Q: What does HISS give for a (10-10) thin film of InAg2Ca (≈8-Å-thick layer with the outermost Ag substituted by Cu, indices in the ordered crystal's lattice basis)?
A: The electron work function is 3.20 eV.

Task: estimate the DFT-r2SCAN result for Pd8BaP2 (0 0 1) (space group C2/m, monoclinic) (d_slab = 7.5 Å).
Answer: electron work function 4.74 eV

Q: What does DFT-PBEsol give for AlMn2W (1 1 0) (space group Fm-3m, cubic) (d_slab = 4.1 Å)?
A: The electron work function is 4.89 eV.

Q: What does DFT-HSE06 give for InRuMg2 (0001) (space group P6_3/mmc, hexagonal) (d_slab = 12.5 Å)?
A: The electron work function is 3.27 eV.

Task: estimate the DFT-HSE06 result for CoFe7 (11-20) (space group P-6m2, hexagonal) (d_slab = 4.9 Å) (remark: doubtful).
Answer: electron work function 4.40 eV

Q: What does DFT (LDA) give for AuCoHf2 (0 1 0) (space group P2_1/m, monoclinic) (d_slab = 8.3 Å)?
A: The electron work function is 3.94 eV.

Q: What does r2SCAN+SOC give for Al4Ga2La (1 0 0) (space group Cmmm, orthorhombic) (d_slab = 8.5 Å)?
A: The electron work function is 3.99 eV.

Task: estimate the DFT-HSE06 result for the (100) surface of MgLaZnIn2 (space group I-4m2) (4.5 Å film).
Answer: electron work function 3.58 eV

Q: What does DFT-HSE06 give for the (110) surface of MgLa3Pt2AuIn2 (space group Amm2) (8.0 Å film)?
A: The electron work function is 3.09 eV.

Q: What does BEEF-vdW give for InAu2La (10-10) (space group P6_3/mmc, hexagonal) (d_slab = 12.5 Å)?
A: The electron work function is 3.68 eV.

Q: What does DFT-HSE06 give for RuAs3 (0 0 1) (space group P-1, triclinic) (d_slab = 19.3 Å) (remark: doubtful)?
A: The electron work function is 4.88 eV.

Task: estimate the DFT-PBEsol result for a S-on-Se substitution (S_Se) in a sheet of titanium(IV) selenide (1 in every 24 substituted).
Answer: electron work function 5.36 eV

Q: What does DFT-PBEsol give for a two-dimensional (2D) nanosheet of Ge4S6TeSe (remark: doubtful)?
A: The electron work function is 5.30 eV.

Q: What does r2SCAN+D3(BJ) give for a two-dimensional (2D) nanosheet of MoTiSe4 (space group C2/m, monoclinic) (number of layers: 2)?
A: The electron work function is 5.83 eV.

Task: estimate the vdW-DF-C09 result for neutral antisite Nb on the Mo sublattice (Nb_Mo) (next to 6 Se) in a sheet of Mo4NbSSe9 (30-atom supercell) (remark: doubtful).
Answer: electron work function 5.61 eV

Q: What does DFT-PBEsol give for the (11-20) surface of Ba2MgAu (space group R3m) (9.5 Å film)?
A: The electron work function is 2.78 eV.

Task: estimate the DFT (LDA) result for the (100) surface of Np2Pd2In (space group P4/mbm) (7.5 Å film) (remark: not the ground state).
Answer: electron work function 3.49 eV

Q: What does rMS-RPBEl give for InRh2Fe (1 1 0) (space group Fm-3m, cubic) (d_slab = 8.7 Å)?
A: The electron work function is 4.36 eV.

Q: What does DFT (LDA) give for D019 InTi3 (10-10) (space group P6_3/mmc, hexagonal) (d_slab = 15.2 Å)?
A: The electron work function is 4.33 eV.

Task: estimate the HISS result for In8Au (1 0 0) (space group I4/mmm, tetragonal) (d_slab = 14.7 Å).
Answer: electron work function 4.05 eV

Q: What does DFT-PBEsol give for a (101) thin film of Au2LaCa2 (≈8-Å-thick layer, indices in the ordered crystal's lattice basis)?
A: The electron work function is 2.95 eV.

Task: estimate the r2SCAN-L result for rock salt gallium(II) telluride (0 0 1) (space group Fm-3m, cubic) (d_slab = 8.7 Å).
Answer: electron work function 4.79 eV

Q: What does DFT (LDA) give for a (11-20) film of RuCu (about 8 Å thick, with Co for the outermost Ru)?
A: The electron work function is 4.46 eV.

Q: What does DFT-r2SCAN give for Ni3CoNb2 (10-10) (space group P6_3/mmc, hexagonal) (d_slab = 8.2 Å) (remark: doubtful)?
A: The electron work function is 4.27 eV.

Q: What does DFT-PBEsol give for Sc5Sb4Se (0 0 1) (space group Immm, orthorhombic) (d_slab = 10.1 Å)?
A: The electron work function is 4.01 eV.

Q: What does r2SCAN+SOC give for the (11-20) surface of Rh2Zn4GeSi (space group P-6m2) (6.1 Å film)?
A: The electron work function is 4.74 eV.

Q: What does DFT-PBEsol give for Au2Y3Ge4 (0 1 0) (space group C2/m, monoclinic) (d_slab = 8.7 Å)?
A: The electron work function is 3.82 eV.

Q: What does DFT (LDA) give for a sheet of SiTe (space group R-3m) (1 layer) (remark: doubtful)?
A: The electron work function is 3.98 eV.

Task: estimate the DFT-HSE06 result for Hf3Sc2N4 (10-10) (space group P-3m1, trigonal) (d_slab = 11.0 Å).
Answer: electron work function 3.69 eV

Q: What does DFT-r2SCAN give for USbSe (1 0 0) (space group P4/nmm, tetragonal) (d_slab = 8.2 Å)?
A: The electron work function is 4.02 eV.

Q: What does DFT-HSE06 give for Ta8Ti (1 0 0) (space group I4/mmm, tetragonal) (d_slab = 4.9 Å)?
A: The electron work function is 3.72 eV.

Task: estimate the vdW-DF2 result for the (100) surface of V2GeO6 (space group C2/m) (20.6 Å film).
Answer: electron work function 6.33 eV